Computed values

Calculations on Sr2MoO4 (space group Pbca) with r²SCAN+U yield an average electron effective mass of 3.00 m_e.

Calculations on rhombohedral PuH2Cl (space group R-3m, No. 166) with r²SCAN+rVV10 yield an average electron effective mass of 24.00 m_e.

With r²SCAN+rVV10, we obtain for Cs3Tl2InCl6 (space group C2/m) an average electron effective mass of 0.52 m_e.

Calculations on orthorhombic Ba2MnTeSe2 (space group Pnma, No. 62) with r²SCAN+rVV10 yield an average electron effective mass of 0.64 m_e.

With r²SCAN+rVV10, we obtain for GeH2I2 (space group C2/m) an average electron effective mass of 0.38 m_e.

Calculations on monoclinic BaVO(H2PO4)(PO4)·H2O (space group P21/c, No. 14) with r²SCAN+U yield an average electron effective mass of 35.00 m_e.

Calculations on monoclinic K2AgFeCl6 (space group P21/c, No. 14) with r²SCAN+U+rVV10 yield an average electron effective mass of 3.30 m_e.

Calculations on Na3PtPu3S8 (space group R-3m) with DFT (r2SCAN) yield an average electron effective mass of 0.67 m_e.

With r²SCAN+rVV10, we obtain for cubic Fr2BiInI6 (space group Fm-3m, No. 225) an average electron effective mass of 0.22 m_e.

Calculations on orthorhombic Ba4AlIr2O10 (space group Cmc21, No. 36) with DFT (r2SCAN) yield an average electron effective mass of 11.00 m_e.

Calculations on orthorhombic C6H6FN (space group Pca21, No. 29) with r²SCAN+rVV10 yield an average electron effective mass of 1.50 m_e.

With DFT (r2SCAN), we obtain for monoclinic CaSe2O5 (space group C2/c, No. 15) an average electron effective mass of 3.10 m_e.